Simulation summary

r2SCAN+rVV10//rev-vdW-DF2 run on reaction SiH3CH3* → CH3* + SiH3* on Si-terminated MnP-type RhSi(011) (axes b < a < c) precovered with 8.8 Cl per nm², 1.58 nm² cell (remark: the same calculation in rev-vdW-DF2 missed its lab check on clean surfaces' barriers; the saddle has no imaginary mode on a rigid slab; it binds differently on the clean surface) finished: ΔE_a,app (covered − clean), with gas-phase reference states = -0.98 eV
HSE06 ΔSCF run on polar-oriented GaN with SiO2 overlayers, N atom (bonded to 4 Ga at 1.91 to 1.99 Å; 2.1 Å from the defect's centre; 1.5 Å into the GaN from the interface at the Ga face (0001) of GaN) at a Ga dangling bond (backed by three N) with added O (charge -1; 0.2 Å into the GaN from the interface at the Ga face (0001) of GaN) in a stack (remark: atoms' shifts narrowly missed their lab check; one small model of the interface) finished: change in the same atom's N 1s binding energy on introducing the defect = -0.94 eV
r2SCAN with HSE06 band edges run on MgZn7Se8 in F-43m, Sn on Se's site, an ordered alloy, on the 16e site with 4 Zn neighbours at a mean 2.47 Å, in the growth that favours it most, with chemical potentials relative to the elements of 0 eV for Sn and -1.7 eV for Se (remark: an unsure finite-size correction; not checked against measurements) finished: defect formation energy ΔH_D,q (q = +4, E_F = E_V) = 0.05 eV, defect formation energy ΔH_D,q (q = +3, E_F = E_V) = 0.51 eV
r2SCAN+rVV10 run on fluorinated bixbyite Y2O3(111), with 3.1 bridging F per nm², after adsorbing 0.5 HF per nm², 1.94 nm² cell (remark: from a provisional projection) finished: mean back-bond ICOHP before the modification step for surface yttrium that takes up 1 added F (only bonds to fluorine and oxygen that remain intact) = -3.54 eV, avg. ICOHP of intact Y–F/Y–O back bonds, after modification, surface Y with 1 added F = -3.24 eV